DFT results

Crystal	Space group	System	Theory	Remark	Result
methyl-terminated amorphous SiO$_{2}$ with residual OH (2.8 Si-CH$_{3}$ and 1.4 OH per nm²), a model of SiOCH	-	isopropanol adsorbed, 1.45 nm² surface unit cell	r2SCAN+rVV10	one patch of a glass that a learned potential made; the slab may have a lower form	shortest distance from the molecule's O to the surface's H 1.70 Å; shortest distance from the molecule's H to the surface's O 2.22 Å; net Bader charge of the adsorbed molecule 0.03 e
bare, unpassivated amorphous InGaZnO$_{4}$	-	C atom (in C10H30N5Ta; bonded to 3 H and N; one of 10 alike) of reacted Ta(NMe2)5 (split into C8H24N4Ta (on Ga and O) and C2H6N (on Ga)), coverage 0.86 × 10¹⁴ cm⁻²	r2SCAN ΔSCF on r2SCAN+rVV10 geometries	its lab check passed, but had no case like this; one small patch, and a learned potential made the glass; other products may be lower	core-level C 1s binding energy (from the vacuum level of the adsorbate-free surface, calibrated to one measured line) 291.22 eV
gas-phase dissociative ionization e⁻ + SiMe2F2 → SiMeF2⁺ + CH3 + 2 e⁻	-	-	PBE0-D3(BJ)//ωB97X-D3(BJ)	not checked against measurements	thermochemical threshold energy at 0 K 11.78 eV
amorphous In-Ga-Zn oxide (In:Ga:Zn = 1:1:2)	-	O atom (neighbours Ga at 1.83 Å (which has 4 O), Ga at 1.84 Å (4 O), In at 2.32 Å (5 O); 2.65 Å from the defect) at interstitial H (charge -1; as H on metal; nearest metals Zn at 1.7 Å, In at 1.9 Å, Zn at 3.2 Å, Ga at 3.3 Å and Ga at 3.3 Å)	r2SCAN ΔSCF	not checked against measurements; a learned potential made the glass; usually not the lowest form at this charge; without the cell's charged background, about 0.2 eV higher per unit of positive charge	core-level O 1s binding-energy shift (relative to its element's mean in the defect-free film) 0.17 eV
amorphous In-Ga-Zn oxide (In:Ga:Zn = 1:3:6)	-	O atom (bonded to 1 Ga and 2 Zn; 2.01 Å from the defect) at interstitial H (charge -1; as a hydroxyl; nearest metals Zn at 2.5 Å, Zn at 2.6 Å, Zn at 2.7 Å, Ga at 2.8 Å and Ga at 2.8 Å)	HSE06 on r2SCAN geometries	such values missed their lab check; a learned potential made the glass; metals trap two of the electrons, and in HSE06 such forms are almost never as stable as charge +1	quadrupole coupling C_Q of ¹⁷O 5.21 MHz
C$_{2}$H$_{5}$/γ-TiAl(110) (Al-terminated)	-	1.37 nm² surface supercell	rev-vdW-DF2	the surface itself rearranges	work function (4.4 per nm²) 4.32 eV; mean Bader charge per adsorbate (4.4 per nm²) -0.75 e; work function (5.1 per nm²) 4.35 eV; mean Bader charge per adsorbate (5.1 per nm²) -0.73 e; work function (5.8 per nm²) 4.12 eV; mean Bader charge per adsorbate (5.8 per nm²) -0.76 e
polar orthorhombic ZrO$_{2}$ (space group Pca2_1) with 12.5% of the cations replaced by Y and 6.25% of the anions replaced by F	-	at zero stress, one Zr$_{28}$Y$_{4}$O$_{60}$F$_{4}$ SQS realization, spatially uniform switching, roles of polar and spacer layers exchanged	DFT (r2SCAN)	not checked against measurements	switching barrier 75.2 meV per formula unit; energy of the reversed state relative to the start, with the dopants left in place 63.1 meV per formula unit; spontaneous polarization (half the charge switched along c) 46.6 μC/cm²
GaN	-	gallium vacancy defect adjacent to a substitutional iron impurity at the gallium site (VGa–FeGa), charge -3, spin 5/2, about C1 symmetry, nucleus: Fe with 4 N at 1.83 to 2.03 Å, part of the defect and with the most spin	hybrid DFT (HSE06)	transition-metal guests' couplings missed their lab check; the orbital term is left out, and may be large	isotropic ⁵⁷Fe hyperfine coupling a -12.7 MHz; axial ⁵⁷Fe hyperfine coupling b (A∥ = a + 2b) 0.55 MHz
a shorted capacitor of wurtzite GaN (0001) between Co(0001) electrodes	-	8 cation planes thick, hcp Co strained to fit the film, abrupt single-domain model, planes counted from the interface that the polarization points away from	r2SCAN+rVV10	not checked against measurements; an electrode reconstructed	density of states at the Fermi level in cation plane 1 0.024 per eV per cation; density of states at the Fermi level in cation plane 2 0.0024 per eV per cation; density of states at the Fermi level in cation plane 3 0.00034 per eV per cation; density of states at the Fermi level in cation plane 4 7.5e-05 per eV per cation; density of states at the Fermi level in cation plane 5 0.00029 per eV per cation; density of states at the Fermi level in cation plane 6 0.0019 per eV per cation
Ru(0001)-p(2×2)-O (θ = 1/4, hcp sites)	-	Se atom (in HSe; bonded to H, and to 3 Ru of the surface) of reacted H2Se (split into HSe (on Ru) and H (on Ru)), coverage 0.99 × 10¹⁴ cm⁻²	RPBE ΔSCF on r2SCAN+rVV10 geometries	its lab check passed, but had no case like this; its calibration, in a metal, may not carry over; other products may be lower	core-level Se 3d5/2 binding energy (from the Fermi level, calibrated to one measured line) 54.54 eV
wurtzite AlN	P63mc	O on N's site next to interstitial H, charge +1, spin 1/2, about Cs symmetry, nucleus: H with 3 Al at 1.96 to 2.02 Å and 3 N at 2.08 to 2.14 Å, part of the defect and with the most spin	PBEsol on HSE06 geometries	this charge is never the stable one	isotropic ¹H hyperfine coupling a 956 MHz; axial ¹H hyperfine coupling b (A∥ = a + 2b) 2.18 MHz; net spin on the atom (in its Voronoi cell) 0.472 electrons
Al adatom on the Ca-terminated C15 Al$_{2}$Ca(100) surface	-	bulk-truncated surface, most stable termination	PBEsol + transition-state theory with r2SCAN vibrations	the same calculation in r2SCAN missed its lab check on pure metals' adatoms; this ideal face wouldn't be stable in equilibrium	log10 of the defect's own diffusion coefficient in cm²/s at 300 °C (along the slower of two perpendicular surface axes) -8.6; log10 of the surface mass-transport diffusivity δD in cm³/s at 100 °C (along the slower of two perpendicular surface axes, stoichiometric crystal) -27.1; log10 of the surface mass-transport diffusivity δD in cm³/s at 300 °C (along the slower of two perpendicular surface axes, stoichiometric crystal) -21.0; log10 of the surface mass-transport diffusivity δD in cm³/s at 400 °C (along the slower of two perpendicular surface axes, stoichiometric crystal) -19.3
clean TiN (100) facet	-	reaction SiMe3(OMe) → C4H11OSi* + H* (by C-H scission, with the H going to the surface's N; SiMe3(OMe) = methoxytrimethylsilane), surface cell area 1.16 nm², p = 10 Pa	transition-state theory on optB88-vdW//r2SCAN+rVV10	r2SCAN+rVV10 missed its lab check on sticking probabilities; the product can fall back, so it assumes a further step that takes 1 s; with estimated vibrations	log10 of the net rate per site in s⁻¹, ignoring competing reactions (150 °C) -13.4; log10 of the net rate per site in s⁻¹, ignoring competing reactions (250 °C) -13.6; log10 of the net rate per site in s⁻¹, ignoring competing reactions (350 °C) -13.8; log10 of the net rate per site in s⁻¹, ignoring competing reactions (450 °C) -13.9
hexagonal La$_{2}$O$_{3}$	-	oxygen divacancy (VO–VO), spin-3/2 center with net charge -3 and nearly C_2h symmetry, on one oxygen site with 4 La neighbors at 2.39 Å on average and another with 4 at 2.39 Å on average	r2SCAN on HSE06 geometries	the ground state is unsure	net spin on all the La atoms 2.05 electrons; net spin on all the O atoms 0.95 electrons
clean monoclinic HfO$_{2}$(001) surface	-	surface Hf atom (bonded to 6 O; 0.9 Å below the adsorbate-free surface's top heavy atom) beside reacted HCl (split into Cl (on Hf) and H (on O)), coverage 0.95 × 10¹⁴ cm⁻²	r2SCAN on r2SCAN+rVV10 geometries	the surface is metastable, as it has a lower form; other products may be lower	Bader charge of Hf (ground state) 2.65 e; Bader charge of Hf (with the core hole, counting its charge) 2.79 e
gas-phase reaction of Ru(dmbd)(CO)$_{2}$ with NH$_{3}$ yielding RuH(dmbd)(NH$_{2}$)(CO)$_{2}$ via oxidative addition	-	dmbd: 2,3-dimethylbutadiene	transition-state theory with Eckart tunneling on r2SCAN-D4//ωB97X-D3(BJ)	the same calculation in ωB97M-V missed its lab check on rates; may be far slower at low pressure	log10 of the rate constant in cm³ molecule⁻¹ s⁻¹ (100 °C, high-pressure limit) -23.1; log10 of the rate constant in cm³ molecule⁻¹ s⁻¹ (200 °C, high-pressure limit) -21.2; log10 of the rate constant in cm³ molecule⁻¹ s⁻¹ (300 °C, high-pressure limit) -19.9; log10 of the rate constant in cm³ molecule⁻¹ s⁻¹ (400 °C, high-pressure limit) -18.9